Calculated properties

In the lab, MnF2 (rutile, P42/mnm) shows a band gap of 9.0 eV. MnF2 (Pbcn, no. 60) was studied in GW (G₀W₀@r2SCAN), where its calculated direct gap E_g^dir equals 6.22 eV, its calculated SOC-corrected band gap equals 6.07 eV, its quasiparticle renormalization factor Z at the VBM equals 0.77 and its QP weight at the CBM equals 0.86. NiMnO2(OH) (Cmc2_1, no. 36) was studied in HSE06 hybrid DFT, where its calculated direct gap E_g^dir equals 3.76 eV.